## BaZn$_2$O$_3$(010) surface [Cmc2$_1$]
GGA-PBEsol results
surface energy: 0.65 J m⁻²

## Sc$_5$Rh(001) surface [C2/m]
GGA-PBEsol results
surface energy: 1.36 J m⁻²

## SnClF [Pnma], (001) surface
r2SCAN+rVV10 results
surface energy: 0.15 J m⁻²

## AlB2-type ScB$_2$(10$\bar{1}$2) surface
r²SCAN results
surface energy: 3.07 J m⁻²

## YSb$_3$S$_6$(100) surface [P2$_1$/m]
r2SCAN+rVV10 results
remark: perhaps lowered by a distortion
surface energy: 0.30 J m⁻²

## Gd$_2$RhIr(111) surface [Fm$\bar{3}$m]
r²SCAN results
surface energy: 1.42 J m⁻²

## TmMoO$_4$F(10$\bar{2}$) surface [P2$_1$/c]
r2SCAN+rVV10 results
surface energy: 0.65 J m⁻²

## SrCaYRuO$_6$(010) surface [P2$_1$]
r²SCAN results
surface energy: 1.34 J m⁻²

## TaMo$_2$Be$_2$(211) surface [P4/mbm]
r²SCAN results
surface energy: 3.43 J m⁻²

## LiAu$_3$(110) surface [Pm$\bar{3}$m]
r²SCAN results
surface energy: 1.02 J m⁻²

## Sc$_3$ReO(130) surface [Cmcm]
r²SCAN results
surface energy: 1.19 J m⁻²

## Ba$_2$Cd$_3$Bi$_4$(100) surface [Cmce]
r²SCAN results
remark: perhaps lowered by a distortion
surface energy: 0.39 J m⁻²